Calculated properties

Experimentally, CdSe (wurtzite, P63mc) has an electron affinity of 4.95 eV (300 K).
Q: What does PBEsol+D3(BJ) give for the (10-10) facet of wurtzite CdSe in #186 (18.6 Å slab)?
A: The electron affinity is 4.76 eV.

As measured, ZnS (zincblende, F-43m) has an electron affinity of 3.9 eV.
Q: What does PBE+D3(BJ) give for the (001) facet of ZnS in #136 (15.2 Å slab)?
A: The electron affinity is 3.63 eV.

Task: estimate the MS2 result for the (010) surface of GaAlAs2 in Cm (8.0 Å film).
Answer: electron affinity 4.15 eV

Task: estimate the LDA+SOC result for a nanosheet of PtSTe (remark: doubtful).
Answer: electron affinity 4.21 eV